DFT results

crystal & symmetry & system & method & result \\
\hline
tetragonal GaAg2BS4 & No. 82 & - & AMSET without the carriers' screening of phonons (r2SCAN's bands fitted to HSE06's, with spin-orbit coupling) & μh (AMSET, 600 K) 6 cm² V⁻¹ s⁻¹; peak thermoelectric power factor (PF) for holes calculated with AMSET at 600 K 12.9 μW/(cm K²); AMSET thermopower at 600 K for 10¹⁹ cm⁻³ hole doping 515 uV/K; peak p-type ZT at 600 K with an assumed lattice thermal conductivity 0.52; AMSET hole mobility along the second-best axis at 600 K 8 cm² V⁻¹ s⁻¹; polar optical phonon scattering rate of holes in the pure crystal at 600 K 195.9 per ps \\
RbF3 & P212121 & start: r²SCAN & GW (G₀W₀@r2SCAN) & theoretical bandgap 7.03 eV \\
monoclinic MoY2O6 & - & - & Boltzmann equation in r2SCAN & relative coherence contribution to the lattice thermal conductivity at 300 K (BTE, r2SCAN) 20.98 %; max-to-min anisotropy ratio of the phonon thermal conductivity at 300 K from r²SCAN BTE calculations 1.46; lattice thermal conductivity along the least conductive direction at 300 K (BTE, r2SCAN) 2.54 W m⁻¹ K⁻¹; r2SCAN BTE mode-averaged phonon linewidth normalized by frequency at 300 K 2.37 %; avg. lattice thermal conductivity (LTC) at 300 K with the r2SCAN meta-GGA 3.02 W m⁻¹ K⁻¹ \\
hexagonal GaNiHf & No. 189 & - & r2SCAN meta-GGA & shear modulus G 92 GPa; modulus of elasticity in tension 233 GPa \\
trigonal WTiZnBa3O9 & No. 156 & gap: own, wavelength: 589, thickness: 500 & r2SCAN with independent particles and r2SCANh's gap, at 589 nm & n at 589 nm (for ħω < direct Eg) 2.233; birefringence at 589 nm (if below the direct band gap) 0.038 \\
monoclinic CaBa2Ge2N2 & No. 11 & - & DFT (PBEsol) & electrical resistivity at 300 K 57.6 uOhm cm \\
rhombohedral AlCdSbSe & No. 160 & - & Boltzmann equation in r2SCAN & relative coherence contribution to the lattice thermal conductivity at 300 K (BTE, r2SCAN) 0.62 %; max-to-min anisotropy ratio of the phonon thermal conductivity at 300 K from r²SCAN BTE calculations 1.21; lattice thermal conductivity along the least conductive direction at 300 K (BTE, r2SCAN) 7.64 W m⁻¹ K⁻¹; r2SCAN BTE mode-averaged phonon linewidth normalized by frequency at 300 K 0.98 %; avg. lattice thermal conductivity (LTC) at 300 K with the r2SCAN meta-GGA 8.7 W m⁻¹ K⁻¹ \\
rhombohedral Ga4CdAs4S & No. 160 & - & HSE06 with spin-orbit coupling where it matters, at 300 K & conduction-band DOS effective mass from HSE06 0.08 m_e \\